Simulation summary

gaseous BMe3, name: trimethylborane
functional: binary-encounter-Bethe (BEB) theory on G0W0 levels//ωB97X-D3(BJ)
remark: not checked against measurements
Maxwellian electron-impact ionization rate coefficient at T_e = 2 eV: 1.7e-16 m³/s
Maxwellian electron-impact ionization rate coefficient at T_e = 3 eV: 1.8e-15 m³/s
Maxwellian electron-impact ionization rate coefficient at T_e = 5 eV: 1.4e-14 m³/s
Maxwellian electron-impact ionization rate coefficient at T_e = 10 eV: 7.8e-14 m³/s

gaseous RhF2, name: rhodium difluoride
functional: binary-encounter-Bethe (BEB) theory on G0W0 levels//ωB97X-D3(BJ)
remark: not checked against measurements
Maxwellian electron-impact ionization rate coefficient at T_e = 2 eV: 9.5e-17 m³/s
Maxwellian electron-impact ionization rate coefficient at T_e = 3 eV: 9.7e-16 m³/s
Maxwellian electron-impact ionization rate coefficient at T_e = 5 eV: 7.5e-15 m³/s
Maxwellian electron-impact ionization rate coefficient at T_e = 10 eV: 4.4e-14 m³/s

gaseous Ru(dmpd)2, name: bis(2,4-dimethylpentadienyl)ruthenium
functional: binary-encounter-Bethe (BEB) theory on G0W0 levels//ωB97X-D3(BJ)
remark: not checked against measurements
Maxwellian electron-impact ionization rate coefficient at T_e = 2 eV: 2.6e-15 m³/s
Maxwellian electron-impact ionization rate coefficient at T_e = 3 eV: 1.5e-14 m³/s
Maxwellian electron-impact ionization rate coefficient at T_e = 5 eV: 7.9e-14 m³/s
Maxwellian electron-impact ionization rate coefficient at T_e = 10 eV: 3.6e-13 m³/s

gaseous TiCl(NMe2)2, name: chlorobis(dimethylamido)titanium
functional: binary-encounter-Bethe (BEB) theory on Hartree-Fock orbitals with an ωB97M-V threshold
remark: not checked against measurements
Maxwellian electron-impact ionization rate coefficient at T_e = 2 eV: 6.9e-16 m³/s

gaseous IrMeF2, name: difluoro(methyl)iridium
functional: binary-encounter-Bethe (BEB) theory on G0W0 levels//ωB97X-D3(BJ)
remark: not checked against measurements
Maxwellian electron-impact ionization rate coefficient at T_e = 2 eV: 2.4e-16 m³/s
Maxwellian electron-impact ionization rate coefficient at T_e = 3 eV: 2e-15 m³/s
Maxwellian electron-impact ionization rate coefficient at T_e = 5 eV: 1.3e-14 m³/s
Maxwellian electron-impact ionization rate coefficient at T_e = 10 eV: 7.3e-14 m³/s

gaseous MgCl(NMe2), name: chloro(dimethylamido)magnesium
functional: binary-encounter-Bethe (BEB) theory on G0W0 levels//ωB97X-D3(BJ)
remark: not checked against measurements
Maxwellian electron-impact ionization rate coefficient at T_e = 2 eV: 5.8e-16 m³/s
Maxwellian electron-impact ionization rate coefficient at T_e = 3 eV: 4e-15 m³/s
Maxwellian electron-impact ionization rate coefficient at T_e = 5 eV: 2.4e-14 m³/s
Maxwellian electron-impact ionization rate coefficient at T_e = 10 eV: 1.1e-13 m³/s

gaseous TaCl4(StBu), name: (tert-butanethiolato)tetrachlorotantalum
functional: binary-encounter-Bethe (BEB) theory on G0W0 levels//ωB97X-D3(BJ)
remark: not checked against measurements
Maxwellian electron-impact ionization rate coefficient at T_e = 2 eV: 7.1e-16 m³/s
Maxwellian electron-impact ionization rate coefficient at T_e = 3 eV: 6.5e-15 m³/s
Maxwellian electron-impact ionization rate coefficient at T_e = 5 eV: 4.5e-14 m³/s
Maxwellian electron-impact ionization rate coefficient at T_e = 10 eV: 2.4e-13 m³/s

gaseous HCO, name: formyl radical
functional: binary-encounter-Bethe (BEB) theory on G0W0 levels//ωB97X-D3(BJ)
remark: not checked against measurements
Maxwellian electron-impact ionization rate coefficient at T_e = 2 eV: 6.9e-17 m³/s
Maxwellian electron-impact ionization rate coefficient at T_e = 3 eV: 5.3e-16 m³/s
Maxwellian electron-impact ionization rate coefficient at T_e = 5 eV: 3.5e-15 m³/s
Maxwellian electron-impact ionization rate coefficient at T_e = 10 eV: 2e-14 m³/s

gaseous SeO2(OH)2, name: dihydroxodioxoselenium
functional: binary-encounter-Bethe (BEB) theory on G0W0 levels//ωB97X-D3(BJ)
remark: not checked against measurements
Maxwellian electron-impact ionization rate coefficient at T_e = 2 eV: 7.3e-17 m³/s
Maxwellian electron-impact ionization rate coefficient at T_e = 3 eV: 8.9e-16 m³/s
Maxwellian electron-impact ionization rate coefficient at T_e = 5 eV: 7.8e-15 m³/s
Maxwellian electron-impact ionization rate coefficient at T_e = 10 eV: 5.1e-14 m³/s

gaseous GeMeCl, name: chloro(methyl)germanium
functional: binary-encounter-Bethe (BEB) theory on G0W0 levels//ωB97X-D3(BJ)
remark: not checked against measurements
Maxwellian electron-impact ionization rate coefficient at T_e = 2 eV: 3.8e-16 m³/s
Maxwellian electron-impact ionization rate coefficient at T_e = 3 eV: 2.9e-15 m³/s
Maxwellian electron-impact ionization rate coefficient at T_e = 5 eV: 1.8e-14 m³/s
Maxwellian electron-impact ionization rate coefficient at T_e = 10 eV: 8.4e-14 m³/s

gaseous GeMe2(OMe), name: methoxodimethylgermanium
functional: binary-encounter-Bethe (BEB) theory on G0W0 levels//ωB97X-D3(BJ)
remark: not checked against measurements
Maxwellian electron-impact ionization rate coefficient at T_e = 2 eV: 5.3e-16 m³/s
Maxwellian electron-impact ionization rate coefficient at T_e = 3 eV: 3.6e-15 m³/s
Maxwellian electron-impact ionization rate coefficient at T_e = 5 eV: 2.1e-14 m³/s
Maxwellian electron-impact ionization rate coefficient at T_e = 10 eV: 1.1e-13 m³/s

gaseous [AlI3]2, name: aluminium triiodide dimer
functional: binary-encounter-Bethe (BEB) theory on G0W0 levels//ωB97X-D3(BJ)
remark: not checked against measurements
Maxwellian electron-impact ionization rate coefficient at T_e = 2 eV: 1.9e-15 m³/s
Maxwellian electron-impact ionization rate coefficient at T_e = 3 eV: 1.4e-14 m³/s
Maxwellian electron-impact ionization rate coefficient at T_e = 5 eV: 8e-14 m³/s
Maxwellian electron-impact ionization rate coefficient at T_e = 10 eV: 3.5e-13 m³/s